{"compound": "V₂BiTe₃I", "space_group": "P3m1", "system": "(101̄5) slab", "method": "r2SCAN+D4", "remark": "may be polar", "E_surf [J/m^2]": 0.49}
{"compound": "ZnCuAgGeS₄", "space_group": "I4̄", "system": "(110) slab", "method": "DFT (r2SCAN)", "E_surf [J/m^2]": 0.63}